Computed values

Cs3Tl2GaO6 [C2/m], +1.5% equibiaxial strain in (010)
functional: HSE
theoretical band gap: 2.34 eV